Simulation summary

Task: estimate the PBE result for Ga<sub>3</sub>PAsSb (space group Cm).
Answer: cell volume per atom 25 Å^3/atom